Computed values

- C-type Y2O3, Sn dopant on an Y site, on the 8a site with 6 O neighbours at a mean 2.28 Å: r2SCAN d_min(Sn–O), q = +1 2.12 angstrom, Sn dopant offset from the lattice site at q = +1 0.00 angstrom, d_min(Sn–O), q = -2 2.40 angstrom, Sn dopant offset from the lattice site at q = -2 0.48 angstrom
- cubic SrTiO3 (Pm-3m), Sn dopant on a Ti site: HSE06 (remark: this charge state isn't settled) d_min(Sn–O), q = 0 2.02 angstrom, Sn dopant offset from the lattice site at q = 0 0.00 angstrom